Calculated properties

According to r²SCAN, La6YIn2 [C2/m] has a G of 18.7 GPa, a Young's modulus E of 47.4 GPa, a Poisson's ratio σ of 0.27, a ρ<sub>calc</sub> of 6.43 g/cc, a bulk modulus (K) of 34.0 GPa and a universal anisotropy of 0.67.